Q: What does DFT (r2SCAN) give for Ba4Ta2S9 [Imm2]?
A: The theoretical lowest direct bandgap is 1.74 eV.